When N on O's site near the interface of amorphous SiO2 on amorphous InGaZnO4 (6.3 Å into the amorphous InGaZnO4 from interface 2) is calculated with r2SCAN meta-GGA (remark: one site in one model; a metastable level in HSE06; the glass itself may hold the carrier; includes a wider rearrangement of the stack; the same calculation in HSE06 missed its lab check), the E(+2/+1) − E<sub>V</sub>, with E<sub>V</sub> of amorphous InGaZnO<sub>4</sub> is 1.43 eV.
We ran PBEsol on r²SCAN+rVV10 geometries on (001)-oriented monoclinic P21/c Hf<sub>0.5</sub>Zr<sub>0.5</sub>O<sub>2</sub> between two Ta-ended TaN(111) electrodes, short-circuited (8 cation planes thick, ordered alloy, clamped to the polar phase's lattice, twofold axis a along the polar phase's long axis, rock-salt TaN strained to fit the film, abrupt single-domain model) (remark: not checked against measurements; an electrode reconstructed in the reference capacitor) and found that its E − E<sub>polar</sub> for the same capacitor stack is -41 meV per formula unit.